| Crystal | Case | Method | Remark | Result |
|---|---|---|---|---|
| H-terminated Si(001)-(2×1) with one Ga atom in the nearest equivalent surface site not bonded to the reaction site | reaction H* + H* → H2(g) (recombinative desorption) at the two atoms of one dimer (Si-H and Si-H), no H on Ga, 2.36 nm² cell | HSE06-D3(BJ)//r2SCAN+rVV10 | r2SCAN+rVV10 missed its lab check on barriers | activation energy 2.63 eV; energy barrier of the reverse surface reaction, from adsorbed products 0.56 eV |
| glassy Na2Si2O5 | reaction Na-O + H2O → Na-OH + H-O of one molecule with one Na-O bond, at one 2.2 Å bond picked as typical, with the attacked Na bonded to 6 O, and the leaving O to 1 Si and 3 Na at angles of 93°, 103° and 124° to the bond | r2SCAN+rVV10 | barely checked against measurements; a learned potential made the glass; other bonds change too; probably about 0.2 eV too low, to judge by coupled cluster on molecules; the search is unsure in glasses with a metal; includes the molecule's move from another atom, where it may react more easily; the attacked bond doesn't fully break | activation energy relative to the molecule's lowest-energy state next to the bond 1.16 eV |
| AlN(0001) with 3/4 ML NH2 and 1/4 ML NH3 on the top-layer Al atoms | reaction N-H* + Hf(OiPr)4 → N-Hf(OiPr)3* + iPrOH (Hf(OiPr)4 = tetraisopropoxohafnium), 1.00 nm² cell | rev-vdW-DF2//r2SCAN+rVV10 | r2SCAN+rVV10 missed its lab check on barriers; a lower path may exist; crowded by its periodic images; the polar slab has an unscreened field | Ea from the adsorbed state 1.00 eV; transition-state energy relative to the separated reactants -0.13 eV |
| amorphous Ta2O5 with 4.7 OH per 100 Å² of surface | reaction O-H* + Ru(EtCp)(NC4H4) → O-Ru(NC4H4)* + EtCpH (Ru(EtCp)(NC4H4) = (ethylcyclopentadienyl)(pyrrolyl)ruthenium), 1.27 nm² cell | rev-vdW-DF2//r2SCAN+rVV10 | r2SCAN+rVV10 missed its lab check on barriers; one patch of a glass that a learned potential made; the slab has a lower form | Ea from the adsorbed state 2.15 eV; transition-state energy relative to the separated reactants 0.39 eV |
| H-passivated Si(001)-(2×1) | reaction H* + H* → H2(g) (recombinative desorption) at the two atoms of one dimer (Si-H and Ge-H), 2.36 nm² cell | HSE06-D3(BJ)//r2SCAN+rVV10 | r2SCAN+rVV10 missed its lab check on barriers; a higher saddle may lie on the way; other bonds change too; the surface rearranged as it relaxed | activation energy 2.28 eV; energy barrier of the reverse surface reaction, from adsorbed products 0.53 eV |
| α-cristobalite SiO2(101) with single silanols (one OH per surface Si) at 4.9 per nm² | reaction Sn-O-H* + Hf(NMe2)4 → Sn-O-Hf(NMe2)3* + HNMe2 (next cycle's ligand exchange; following O-H* + SnCl4 → O-SnCl3* + HCl and then O-SnCl3* + H2O → O-SnCl2(OH)* + HCl and then O-SnCl2(OH)* + H2O → O-SnCl(OH)2* + HCl and then O-SnCl(OH)2* + H2O → O-Sn(OH)3* + HCl; the grafted Sn is bonded to one O and one OH of the surface), 1.63 nm² cell | RPBE//r2SCAN+rVV10 | r2SCAN+rVV10 missed its lab check on barriers; a lower path may exist; other bonds change too | activation barrier from the adsorbed state 0.20 eV; transition-state energy relative to the separated reactants -0.11 eV; energy barrier of the reverse surface reaction, from adsorbed products 0.85 eV; effective energy barrier including the desorption step (largest climb from any state to any later state) 0.48 eV |
| RuAl(110) with 6.0 Cl per square nanometre adsorbed on its terrace | etch step *AlCl2 + *Cl → AlCl3(g) (the Al is an adatom, and takes Cl from the terrace), 1.00 nm² cell | rev-vdW-DF2//r2SCAN+rVV10 | not checked against measurements; its electronic state is in doubt; r2SCAN+rVV10's magnetism here may be an artefact | activation energy 0.14 eV; overall activation barrier including product desorption (maximum energy increase from any state to a subsequent one) 2.11 eV |
| Si(111) with a single hydrogen atom chemisorbed on each first-layer silicon atom | etch step (*Si)SiHCl2 → *SiH + SiCl2(g) (SiCl2 leaving), 1.15 nm² cell | HSE06-D3(BJ)//r2SCAN+rVV10 with a CCSD(T) cluster correction | r2SCAN+rVV10 missed its lab check on barriers | activation energy 2.14 eV; backward activation energy Ea,b (adsorbed products as reference) 0.52 eV; overall Ea (max. rise from any state to a later one, incl. desorption) 2.14 eV |
| hydroxylated m-HfO2(-111) (2.3 terminal OH/nm², 2.3 bridging OH/nm²) | reaction O-H* + Hf(NMe2)4 → O-Hf(NMe2)3* + HNMe2 (Hf(NMe2)4 = tetrakis(dimethylamido)hafnium), 1.31 nm² cell | optB88-vdW//r2SCAN+rVV10 | r2SCAN+rVV10 missed its lab check on barriers | Ea from the adsorbed state 0.30 eV; transition-state energy relative to the separated reactants -2.49 eV |
| hydroxyl-covered α-Al2O3(0001) surface bearing 15.3 bridging OH groups nm⁻² | reaction O-H* + O-WF5* → (O)2WF4* + HF (later ligand exchange; following O-H* + WF6 → O-WF5* + HF; the grafted W is bonded to one O of the surface), 1.37 nm² cell | RPBE//r2SCAN+rVV10 | r2SCAN+rVV10 missed its lab check on barriers | activation energy 1.82 eV; energy barrier of the reverse surface reaction, from adsorbed products 1.80 eV |
| hydrogen-covered Si(001)-(2×1) surface, apart from the reaction site, with one phosphorus atom directly underneath that site | reaction SiH2Cl2(g) → SiH2Cl* + Cl* (dissociative adsorption) at the two atoms of one dimer (bare Si and bare Si), 2.36 nm² cell | RPBE//r2SCAN+rVV10 | r2SCAN+rVV10 missed its lab check on barriers; a lower path may exist | activation barrier from the adsorbed state 0.44 eV; transition-state energy relative to the separated reactants 0.65 eV; activation energy of the reverse reaction starting from an intermediate 1.31 eV; overall barrier height, largest energy difference between any state and a later, higher one 0.65 eV |
| adsorbate-free amorphous InGaZnO4 | etch step *ZnBr + HBr(g) → *ZnBr-Br + H (on 1 O) (HBr splitting its H-Br bond; once the site has reacted with 1 HBr), at a site with one Zn that starts bonded to O at 1.95, O at 2.03, O at 2.04 and Br at 2.41 Å, 1.16 nm² cell | HSE06-D3(BJ)//r2SCAN+rVV10 | not checked against measurements; a barrierless path may exist; one patch of a glass that a learned potential made | energy barrier from the adsorbed reactants to the transition state 0.06 eV; transition-state energy relative to the separated reactants -0.28 eV; activation energy of the reverse reaction 0.69 eV; ΔE‡_overall (maximum of Ej − Ei with state j after state i) 0.06 eV |